Calculated properties

In3AsP2 (Cc, no. 9), (101) surface plane
functional: DFT (r2SCAN)
surface energy: 0.67 J/m²

wurtzite-stannite Cu2HgGeS4 (Pmn21), (230) surface
functional: DFT (r2SCAN)
surface energy: 0.35 J/m²

Mg5Se4S (Cmc21, no. 36), (510) surface plane
functional: DFT (r2SCAN)
surface energy: 0.52 J/m²

Fe3Al8 (C2/c), (20-1) surface
functional: r2SCAN+rVV10
surface energy: 1.90 J/m²

CdAg2SiO4 (I-4, no. 82), (101) surface plane
functional: DFT (r2SCAN)
remark: may be polar
surface energy: 0.71 J/m²

RuZnLaSrO6 (F-43m, no. 216), (311) surface plane
functional: DFT (r2SCAN)
remark: perhaps lowered by a distortion
surface energy: 1.27 J/m²

TiY8N6 (R-3, no. 148), (2-1-16) surface plane
functional: DFT (r2SCAN)
surface energy: 1.01 J/m²

Hf4MoN4 (I4/m), (310) surface
functional: DFT (r2SCAN)
surface energy: 1.81 J/m²

SnRhLiO4 (Imma, no. 74), (011) surface plane
functional: DFT (r2SCAN)
remark: may be polar
surface energy: 1.06 J/m²

InCuMg4 (I422, no. 97), (321) surface plane
functional: DFT (r2SCAN)
surface energy: 0.74 J/m²

Pb2Pd2K (I4/mmm, no. 139), (103) surface plane
functional: DFT (r2SCAN)
remark: perhaps lowered by a distortion
surface energy: 0.42 J/m²

ZnCa2O3 (P-3m1, no. 164), (10-12) surface plane
functional: DFT (r2SCAN)
surface energy: 0.71 J/m²

HfRhSr2O6 (C2/m, no. 12), (31-1) surface plane
functional: DFT (r2SCAN)
surface energy: 1.42 J/m²

BeZn3Se4 (R3m, no. 160), (11-20) surface plane
functional: DFT (r2SCAN)
surface energy: 0.38 J/m²

NbTi5C3 (C2/m, no. 12), (11-3) surface plane
functional: r2SCAN+rVV10
surface energy: 2.29 J/m²

InV2O5 (Cmcm), (100) surface
functional: DFT (r2SCAN)
surface energy: 1.08 J/m²